α-Al2O3 in R-3c, In on Al's site, charge +1, spin 1/2, about C1 symmetry, nucleus: Al with 6 O at 1.82 to 2.00 Å, 1.86 Å from the atom with the most spin by DD-PBE0 on HSE06 geometries → ²⁷Al quadrupolar coupling constant -2.98 MHz, integrated spin magnetization in the atom's Voronoi volume -0.010 electrons
AlN, Nᵢ, charge +1, spin 1, about Cs symmetry, nucleus: Al with 4 N at 1.84 to 1.90 Å, 1.9 Å from the atom with the most spin by DD-PBE0 on HSE06 geometries → ²⁷Al quadrupolar coupling constant 13.0 MHz, integrated spin magnetization in the atom's Voronoi volume 0.028 electrons